LiGdF4 [I41/a], on the r2SCAN structure by DFT-PBEsol (remark: on the structure from r²SCAN) -> clamped-ion dielectric permittivity ε(∞) 2.47
columbite MnNb2O6, on the r2SCAN structure by DFT-HSE06 (remark: on the structure from r²SCAN) -> clamped-ion dielectric permittivity ε(∞) 4.95